DFT (PBEsol) predicts that CdPd₈Te₆ [Cm, no. 8] (close pair) (remark: doubtful: the reference from which the result counts may be unsound) has an energy change ΔE on forming the pair from isolated defects of 0.181 eV.
PET-MAD-S 1.6 (machine-learned potential) gives Sc₅CNCl₇ [P1, no. 1] (close pair) an energy change ΔE on forming the pair from isolated defects of 0.438 eV.
HISS predicts that CuPd7Ag10 [P-1] (close pair) (remark: doubtful: it includes the strain energy of another functional's geometry) has an energy change ΔE on forming the pair from isolated defects of 0.099 eV.
PET-MAD-S 1.6 (machine-learned potential) predicts that La₈Sb₂Se₅S [Fmmm, no. 69] (close pair) has an energy change ΔE on forming the pair from isolated defects of -0.019 eV.
PET-OMAD-S (machine-learned potential) gives TiSn₃SAsSe₆ [Pm, no. 6] (middle pair) (remark: doubtful: it includes the strain energy of another functional's geometry) an energy change ΔE on forming the pair from isolated defects of -0.462 eV.
DFT (PBEsol) predicts that Pd₄Al₇Co [Immm, no. 71] (close pair) (remark: doubtful) has an energy change ΔE on forming the pair from isolated defects of 0.101 eV.
DFT (PBEsol) gives Sr₆Ga₉Al₁₃Zn₂ [C2, no. 5] (middle pair) (remark: doubtful) an energy change ΔE on forming the pair from isolated defects of 0.036 eV.
r²SCAN0 gives Be₈PO₇ [Cm, no. 8] (close pair) (remark: doubtful: it includes the strain energy of another functional's geometry) an energy change ΔE on forming the pair from isolated defects of -4.815 eV.